Computed values

orthorhombic MgTiAg$_4$ in Cmmm, no. 65 / MS-PBEl / DOS near E$_F$ (about ±0.2 eV) 0.426 states/eV per atom